Simulation summary

Task: estimate the HSE06 result for iridium at the aluminum position in sapphire (Al2O3) (charge -3, spin 1/2, about C1 symmetry, nucleus: Al with 3 O at 1.79 to 1.81 Å, 2.34 Å from the atom with the most spin) (remark: this charge is never the stable one; the sign means little, as η is near 1).
Answer: ²⁷Al nuclear quadrupole coupling constant (NQCC) 4.67 MHz and quadrupolar asymmetry parameter ηQ 0.92

Task: estimate the HSE06 on r2SCAN geometries result for a Zn atom (bonded to 5 O; 2.50 Å from the defect) at interstitial H (charge -1; as a hydroxyl; nearest metals Zn at 2.3 Å, Zn at 2.4 Å, Zn at 2.5 Å, Zn at 2.5 Å and Zn at 2.5 Å) in amorphous ternary oxide containing indium and zinc in a mole ratio of 1 to 3 (remark: such values missed their lab check; a learned potential made the glass; it may ionize in a larger cell; metals trap two of the electrons, and in HSE06 such forms are almost never as stable as charge +1).
Answer: C_Q(⁶⁷Zn) 19.4 MHz

Q: What does r2SCAN give for an O atom (bonded to 3 Ga; 3.35 Å from the defect) at interstitial H (charge +1; as a hydroxyl; nearest metals Ga at 2.3 Å, Ga at 2.5 Å, In at 2.8 Å, Ga at 2.8 Å and In at 3.3 Å) in amorphous In-Ga oxide (In:Ga = 1:5) (remark: not checked against measurements; a learned potential made the glass; includes a lasting rearrangement of the glass; without the cell's charged background, about 0.2 eV higher per unit of positive charge; with the core hole its sign may differ)?
A: The initial-state chemical shift of the O 1s binding energy from its mean in the defect-free film is -0.39 eV and the O 1s BE shift (initial state only, same atom, defective minus pristine) is -0.05 eV.

Task: estimate the B3LYP-D4/C-PCM result for the fourth intermediate in the aqueous cleavage of the Si-O bond of Si(NH2)2(OH)-OSiH3 (a cluster model of silicon oxynitride) by HF with HCl (3 further explicit waters, etchant at 1 mol/L, its parts already together, associative path; at this point: adduct).
Answer: Si–O distance to the leaving group 1.717 Å, silicon–fluorine distance in the new bond 1.700 Å and entering group–reaction centre–leaving group bond angle 94 °

Task: estimate the r2SCAN result for polar orthorhombic (Pca21) Hf0.5Zr0.5O2 with Ge on 6.25% of the cation sites and Ce on 6.25% of the cation sites (stress-free, one quasi-random Hf14Zr14Ge2Ce2O64 cell, single domain, axis 1 the long one and 3 along the polarization as counted from fluorite) (remark: not checked against measurements).
Answer: elastic stiffness constant C44 73 GPa, elastic stiffness constant C55 50 GPa and elastic stiffness constant C66 90 GPa

Q: What does r2SCAN+rVV10//rev-vdW-DF2 give for the reaction NiCl2* → NiCl* + Cl* on Ni-terminated δ-Ni2Si(100) (axes b < a < c) precovered with 11.5 H per nm² (1.05 nm² cell) (remark: this method puts whole depositions too far uphill; the layer rearranges into a higher form than its reference, and a lower one may exist)?
A: The reaction energy with each species adsorbed separately is -0.63 eV.

Task: estimate the r2SCAN result for an O atom (bonded to 3 Ga at 1.86 to 2.00 Å) in non-crystalline In–Ga–Zn oxide with [In]:[Ga]:[Zn] = 1:3:6 (defect-free, quenched sample 5) (remark: such values missed their lab check; a learned potential made the glass).
Answer: ¹⁷O quadrupolar coupling constant C_Q 3.71 MHz and ηQ 0.83

Task: estimate the LDA result for anatase TiO2 with 4 V for Ti and 1 Ti vacancy in 12 formula units (lowest arrangement found, stress-free, space group P1, the ideal anatase cell's axes a ≤ b) (remark: not checked against measurements; the cell is polar, so this may be a frozen ferroelectric's response; includes local shifts around the defects).
Answer: ionic contribution to the polarization based on formal charges 14.5 μC/cm²

Q: What does ωB97M-V//ωB97X-D3(BJ) give for the gas-phase dissociation YCl3(NMe3)⁻ → YCl3⁻ + NMe3 (remark: not checked against measurements)?
A: The dissociation energy D_0 is 0.52 eV.

Q: What does PBE0-D4//rev-vdW-DF2 give for solid Re(C5H4NO)(CO)4 (C5H4NO has SMILES [O-]C=C1C=CC=N1) (molecular crystal, space group P21/c, 4 formula units per primitive cell) (remark: the same calculation in rev-vdW-DF2 missed its lab check on differences between like compounds; a free molecule wasn't fully relaxed)?
A: The static energy of sublimation ΔE_sub, phonons and molecular vibrations excluded is 95.9 kJ/mol, the ΔH_sub(298 K) is 90.9 kJ/mol and the change in D4 dispersion energy on sublimation (static, gas minus crystal) is 104.9 kJ/mol.

Q: What does ωB97M-V/SMD//B3LYP-D4 give for aqueous acid attack by H3O⁺ on cluster-modeled HfO2 (Hf(OH)3-OHf(OH)3) with hydrolytic Hf-O bond rupture (4 further explicit waters, etchant at 1 mol/L, hydrolysis) (remark: this method missed its lab check; the metal has fewer neighbors than in many solids, so may react far more easily than its film; the metal may hold too few waters; ωB97M-V's barriers on metals are below measured ones; forms with a further bridge, which can be much lower, were left out)?
A: The in vacuo electronic energy contribution to the free energy of activation at 25 °C is 76.9 kJ/mol, the continuum solvation term of the activation Gibbs energy ΔG‡ at 25 °C is -14.2 kJ/mol, the ΔZPE‡ at 25 °C is -3.5 kJ/mol, the thermal enthalpy part of the Gibbs energy barrier at 25 °C is -1.8 kJ/mol and the ΔG‡ − ΔH‡ at 25 °C (entropic term, −TΔS‡) is 2.9 kJ/mol.

Q: What does optB88-vdW//rev-vdW-DF2 give for the reaction RhCp(CO)2* → RhCp(CO)* + CO* on Rh(211) (remark: the same calculation in rev-vdW-DF2 missed its lab check; the path may not begin at the reactant's pose; it probably has a faster way to split)?
A: The Ea,app (from the gas-phase reactant) is -4.48 eV.